First-principles data

Rb2MgZnF6 (Fm-3m), at the lattice parameters of Rb2MgCdF6
functional: PET-MAD-S 1.6 (machine-learned potential)
longitudinal speed of sound in a polycrystal: 4.605 km/s
transverse speed of sound in a polycrystal: 2.656 km/s
elastic Debye temperature: 355.6 K

PtNi6Ge (P-6m2), ferromagnetic configuration
functional: GGA-PBEsol
volume: 11 Å³/atom